When Hf2PdGa in Fm-3m is calculated with PET-MAD-S 1.6 (machine-learned potential), the lowest ω_opt(Γ) (< 0 if imaginary) is 59.41 cm^-1.
We ran BEEF-vdW on CuAu-ordered CuInS2 (under biaxial strain of +3% in the (100) plane, other dimensions fixed) and found that its lowest ω_opt(Γ) (< 0 if imaginary) is 63.25 cm^-1.
We ran PET-OMat-S (machine-learned potential) on Ga5P4As in I-4 and found that its lowest ω_opt(Γ) (< 0 if imaginary) is 102.5 cm^-1, its directionally averaged lattice thermal conductivity κL at room temperature is 40.24 W/m-K, its lattice contribution to the thermal conductivity normal to the c axis at room temperature is 40.21 W/m-K, its lattice thermal conductivity parallel to c (300 K) is 40.31 W/m-K and its mean κ_lat of the monoisotopic crystal at room temperature is 41.85 W/m-K.
We ran r2SCAN on ZrSnO4 in I-4m2 (+2.4% biaxial strain in the (001) plane, other dimensions held) and found that its lowest ω_opt(Γ) (< 0 if imaginary) is 140.7 cm^-1.